Computed values

Within GGA-PBEsol, tetragonal BeAuVO4 (space group No. 82) is found to have a mean atomic volume of 12.7 Å3/atom.